First-principles data

We ran PET-OMat-S (machine-learned potential) on a sheet of Au1 C12 and found that its lowest optical phonon at the zone centre (negative if imaginary) is 23.58 cm⁻¹.
We ran PET-OMat-S (machine-learned potential) on Cd13 Fe1 (space group C2/m, No. 12) and found that its lowest optical phonon at the zone centre (negative if imaginary) is 30.05 cm⁻¹.